Calculated properties

When the (12-1) surface plane of As4Se4 [P2_1/c, #14] is calculated with r2SCAN+rVV10, the surface energy per unit area is 0.21 J m-2.